First-principles data

crystal  space group  case  functional  remark  γ$_{surf}$ [J/m²]
HfTi2GeO8  Immm  (010) surface, 9.7 Å film  LDA+U  doubtful: it includes the strain energy of another functional's geometry  1.47
Ga3AlN4  R3m  (11-20) surface, 4.7 Å film  DFT (LDA)  doubtful: it includes the strain energy of another functional's geometry  2.30